- Ga impurity at the Sigma 3 (111) symmetric tilt boundary about [1-10] in bcc Mo, interstitial site of lowest energy, 1 impurity atom per 0.69 nm²: r2SCAN (remark: this method missed its lab check) dopant or impurity segregation energy, bulk Mo substitutional site as zero (negative if trapped) -0.02 eV